First-principles data

With DFT-LDA, we obtain for an ultrathin sheet of zirconium disulfide (uniaxial strain of +2% parallel to the shortest primitive vector) an E_vac − E_CBM of 5.50 eV.
With LAK, we obtain for an ultrathin sheet of germanium selenide (uniaxial strain ε_yy = -0.8%, y in-plane and ⊥ shortest lattice vector) (remark: doubtful) an E_vac − E_CBM of 3.64 eV.
Calculations on an ultrathin sheet of Bi2GaSbTe6 (at the lattice parameters of Bi2InSbTe6) with GGA-PBE yield an E_vac − E_CBM of 4.50 eV.
With GGA-PBEsol, we obtain for a sheet of PbSb2Te4 an E_vac − E_CBM of 4.36 eV.
With GGA-PBEsol, we obtain for an ultrathin sheet of lithium tetraiodoaluminate an E_vac − E_CBM of 4.28 eV.
With r2SCAN meta-GGA, we obtain for a sheet of CdSe (remark: doubtful) an E_vac − E_CBM of 4.45 eV.
With DFT-LDA, we obtain for an ultrathin sheet of BiGeSbTe4 (uniaxial strain ε_yy = +4%, y in-plane and ⊥ shortest lattice vector) an E_vac − E_CBM of 4.78 eV.
With GGA-PBEsol, we obtain for an ultrathin sheet of InSScTe2 (+1% in-plane biaxial strain) (remark: doubtful) an E_vac − E_CBM of 4.72 eV.